compound; space group; functional; computed band gap [eV]
BiHgO2Br; P2_1/m, no. 11; HSE06; 2.6
potassium zinc beryllium fluoride KZnBe3F9; P-6c2, no. 188; HSE06; 8.8
lithium titanium iridium silicide LiTiIrSi; F-43m, no. 216; HSE06; 1.8
Mn-Co-Ir compound Mn2CoIr; I-4m2, no. 119; r2SCAN; 0.0
yttrium copper indium telluride Y2CuInTe4; Cmcm, no. 63; r2SCAN+rVV10; 0.5
cesium yttrium copper phosphide CsYCu2P2; P-3m1, no. 164; r2SCAN; 0.0
K3Y2NpTe6; C2/m; HSE06; 1.6
potassium strontium plutonium oxide K3Sr2PuO6; C2/m, no. 12; HSE06; 3.2
LiGa(PO4)F; P-1, no. 2; HSE06; 6.7
Zr-Rh-Zn compound Zr3Rh4Zn; R-3m, no. 166; r2SCAN; 0.0
Mn2BrF3; P-3m1, no. 164; r2SCAN+U+rVV10; 3.3
francium chromium hydride Fr3CrH6; Fm-3m, no. 225; HSE06; 4.1